substitutional germanium on an molybdenum site in a-Mo2C (mean value over the sites sampled) was studied in PBEsol on r2SCAN geometries (remark: not checked against measurements; a learned potential made the glass; only 1 site gave a value; sites were chosen for an easy hop of the host's atom), where its E_m (hop into adjacent Mo vacancy) equals 1.21 eV and its relative activation energy for vacancy hopping vs Mo (barrier difference less binding) equals 0.39 eV.